With r2SCAN, we obtain for an In atom (with a share of the trapped electrons; neighbours O at 2.13, 2.13, 2.15 and 2.34 Å; nearest metal In at 2.92 Å; 5.3 Å from the defect) at interstitial H (charge -1; as a hydroxyl; nearest metals Zn at 2.4 Å, Ga at 2.6 Å, In at 2.6 Å, In at 2.9 Å and Zn at 3.2 Å) in amorphous InGaZnO4 (remark: a learned potential made the glass; it may ionize in a larger cell; metals trap two of the electrons, and in HSE06 such forms are almost never as stable as charge +1; includes a lasting rearrangement of the glass) a gain of s electrons in the atom's sphere (relative to the same atom without the defect) of 0.07.
With r2SCAN, we obtain for a Ga atom (with a share of the trapped electrons; neighbours O at 1.85, 1.87 and 1.90 Å; nearest metal In at 2.80 Å; 1.52 Å from the defect) at an O vacancy holding one H (charge -1; as H on metal; the missing O was bonded to 2 In and 1 Ga; nearest metals Ga at 1.5 Å, In at 1.7 Å, In at 2.3 Å, Ga at 3.8 Å and In at 3.9 Å) in a-In–Ga–Zn–O with cation ratio In:Ga:Zn = 2:1:1 (remark: a learned potential made the glass; metals trap two of the electrons, and in HSE06 such forms are almost never as stable as charge +1) a gain of s electrons in the atom's sphere (relative to the same atom without the defect) of 0.05.
Calculations on a Ga atom (with a share of the trapped electrons; neighbours O at 1.85, 1.88 and 1.98 Å; nearest metal Ga at 2.40 Å; 5.26 Å from the defect) at interstitial H (charge -1; as a hydroxyl; nearest metals Zn at 2.6 Å, In at 2.6 Å, In at 2.7 Å, Ga at 3.0 Å and Ga at 3.1 Å) in a-In–Ga–Zn–O with cation ratio In:Ga:Zn = 1:3:2 with r2SCAN (remark: a learned potential made the glass; metals trap two of the electrons, and in HSE06 such forms are almost never as stable as charge +1) yield a gain of s electrons in the atom's sphere (relative to the same atom without the defect) of 0.11.
With r2SCAN, we obtain for a Ga atom (with a share of the trapped electrons; neighbours O at 1.84, 1.86 and 1.89 Å; nearest metal In at 2.67 Å; 4.7 Å from the defect) at interstitial H (charge -1; as a hydroxyl; nearest metals Ga at 2.4 Å, In at 2.5 Å, Ga at 3.0 Å, In at 3.3 Å and Ga at 3.3 Å) in a-In–Ga–Zn–O with cation ratio In:Ga:Zn = 1:2:1 (remark: a learned potential made the glass; metals trap two of the electrons, and in HSE06 such forms are almost never as stable as charge +1; includes a lasting rearrangement of the glass) a gain of s electrons in the atom's sphere (relative to the same atom without the defect) of 0.06.
With r2SCAN, we obtain for a Zn atom (with a share of the trapped electrons; neighbours O at 1.94, 1.95 and 1.99 Å; nearest metal Zn at 2.58 Å; 2.07 Å from the defect) at an O vacancy (charge 0; the missing O was bonded to 4 Zn; nearest metals Zn at 1.5 Å, Zn at 1.7 Å, Zn at 2.0 Å, Zn at 2.1 Å and Zn at 2.8 Å) in amorphous gallium zinc oxide with an atomic Ga:Zn ratio of 1:5 (remark: a learned potential made the glass) a gain of s electrons in the atom's sphere (relative to the same atom without the defect) of 0.05.